Calculated properties

[MACE-MPA-0 (machine-learned potential)] BaSrTiMnO6 in Pmmm, no. 47: compression modulus = 146 GPa
[PBE] KNaAu2S2 in Amm2, no. 38: compression modulus = 11 GPa
[PBEsol] GaAl5P3As3 in P3m1, no. 156: compression modulus = 79 GPa
[PBEsol] In4GaP5 in Imm2, no. 44: compression modulus = 69 GPa
[PBE] In3Sb2P in I-4m2, no. 119: compression modulus = 42 GPa
[PBEsol] Sc2GaIn3N6 in C2/m, no. 12: compression modulus = 195 GPa
[PBE] K4AgAuSb2 in C2/m, no. 12: compression modulus = 17 GPa
[PET-OMat-S (machine-learned potential)] AuCu4Al5 in Cm, no. 8: compression modulus = 108 GPa
[MACE-MPA-0 (machine-learned potential)] BaNbO3 in P6_3/mmc, no. 194: compression modulus = 135 GPa
[PET-OMat-S (machine-learned potential)] Mn3Fe4 in R-3m, no. 166: compression modulus = 200 GPa
[PBE] PtCu2Al2 in C2/m: compression modulus = 146 GPa
[PET-OMat-S+D3(BJ) (machine-learned potential)] Hf3ZrSi4S4 in I4mm: compression modulus = 140 GPa
[PBEsol] MgGeN2 in R3m, no. 160: compression modulus = 139 GPa
[rigid-ion Morse (force field)] CoZn4O5 in Immm, no. 71: compression modulus = 184 GPa
[PBEsol] MgCd2ZnS4 in Pm, no. 6: compression modulus = 63 GPa
[PET-OMat-S (machine-learned potential)] Pt3CoSi4 in Cm, no. 8: compression modulus = 179 GPa
[SevenNet-0 (machine-learned potential)] Pt2Pd2AlZn3 in Fmm2, no. 42 (remark: doubtful: it relaxed to a cell whose proportions differ from the given one's by over 8%): compression modulus = 134 GPa
[MACE-MPA-0+D3(BJ) (machine-learned potential)] ScBiSb2Te6 in Pm, no. 6: compression modulus = 32 GPa
[PBEsol] NbW4 in I4/mmm, no. 139: compression modulus = 296 GPa
[r2SCAN+D3(BJ)] HgZnSeTe in R3m, no. 160: compression modulus = 52 GPa
[PBE] zincblende SiGe in F-43m, no. 216: compression modulus = 74 GPa
[rigid-ion Morse (force field)] BaSrZr2O6 in I-42m, no. 121: compression modulus = 158 GPa
[PET-OMat-S (machine-learned potential)] scheelite-type BaWO4: compression modulus = 54 GPa [expt.: bulk modulus 57 GPa]
[PBE+D3(BJ)] Sb2SSeTe in R3m, no. 160: compression modulus = 39 GPa
[PBEsol] PtPb4 in Ccce, no. 68: compression modulus = 54 GPa
[PET-OMat-S (machine-learned potential)] AgCu5Sn2 in Amm2: compression modulus = 97 GPa
[PBE] Li2AlInSe4 in I-4, no. 82: compression modulus = 34 GPa
[MACE-MPA-0 (machine-learned potential)] GaScAl2O6 in R3, no. 146: compression modulus = 198 GPa
[PET-MAD-S 1.6 (machine-learned potential)] Pd8GeSi7 in Pm, no. 6: compression modulus = 143 GPa
[PBEsol] In2Ga5P7 in Imm2, no. 44: compression modulus = 78 GPa
[MACE-MPA-0 (machine-learned potential)] Zr3C2N in P6322: compression modulus = 224 GPa
[PBEsol] In2GaAl2P5 in Cm: compression modulus = 78 GPa